{"formula": "cubic aluminium phosphide", "case": "substitutional Y on the Al site (Y_{Al}), neutral, 1e20 defects/cm³, 300 K, relaxation-time approximation", "xc": "PBEsol (partly with r2SCAN force constants) + T-matrix and Boltzmann transport", "remark": "the same calculation in r2SCAN missed its lab check; from a small supercell, whose images affect the defect strongly", "phonon frequency (below which 50% of the heat is carried) [THz]": 3.5, "phonon mean free path (below which 50% of the heat is carried) [nm]": 78}
{"formula": "3C-SiC", "case": "Mn at the C position, charge +2, 3 unpaired electrons, Mn relaxed off the site, like an interstitial beside a vacancy, no free-carrier scattering, 1e20 defects/cm³, 300 K, relaxation-time approximation", "xc": "HSE06 (partly with r2SCAN force constants) + T-matrix and Boltzmann transport", "remark": "the same calculation in r2SCAN missed its lab check on dopants that give free carriers; the defect's scattering is probably a little low; leaves out scattering by the defect's spin or reorientation; may not be converged in the phonon mesh; from a small supercell, whose images affect the defect strongly", "phonon frequency (below which 50% of the heat is carried) [THz]": 1.9, "phonon mean free path (below which 50% of the heat is carried) [nm]": 3900}
{"formula": "bixbyite indium sesquioxide", "case": "vacancy on O's site, neutral, 1e20 defects/cm³, 300 K, relaxation-time approximation", "xc": "PBEsol (partly with r2SCAN force constants) + T-matrix and Boltzmann transport", "remark": "the same calculation in r2SCAN missed its lab check; a lower structure may have been missed; this charge state may not be the stable one", "phonon frequency (below which 50% of the heat is carried) [THz]": 1.2, "phonon mean free path (below which 50% of the heat is carried) [nm]": 100}
{"formula": "diamond (carbon)", "case": "Nb substitutional (Nb_{C}), charge +1, Nb relaxed off the site, no free-carrier scattering, 1e20 defects/cm³, 300 K, relaxation-time approximation", "xc": "r2SCAN + T-matrix and Boltzmann transport", "remark": "this method missed its lab check on dopants that give free carriers", "phonon frequency (below which 50% of the heat is carried) [THz]": 5.4, "phonon mean free path (below which 50% of the heat is carried) [nm]": 340}